copper cobalt oxide (Cu$_3$Co$_3$O$_8$) [P-4m2] / DFT-r2SCAN / largest atomic moment: 2.34 μB / magnetisation: 0.00 T / size of the spin polarisation at Fermi level: 81 % / lead of parallel spins over the best other order: -51 meV per magnetic atom
Rb$_3$(CO$_3$)F [R-3c] / r²SCAN+rVV10 / formation energy: -2.17 eV per atom
LuCr(BO$_3$)$_2$ [R-3] / DFT-PBE / largest atomic moment: 2.44 μB / magnetisation: 0.00 T / lead of parallel spins over the best other order: 0.0 meV per magnetic atom
KBOS [Cmc21] / DFT-PBE / density: 1.90 g/cm³ / energy above competing phases: 20 meV/atom / cohesive energy: 4.93 eV/atom
VW2AlB4 [Pmmm], no spin / DFT-r2SCAN / calculated band gap: 0.00 eV
CsAgCd3S4 [R3m] / DFT-r2SCAN / volume: 26.4 Å³ per atom
lutetium silver selenide (LuAgSe$_2$) [P2$_1$2$_1$2$_1$] / r²SCAN+rVV10 / magnetic moment: 0.00 μB per atom
Cs2SrHgBr6 [Fm-3m] / DFT-HSE06 / calculated band gap: 3.18 eV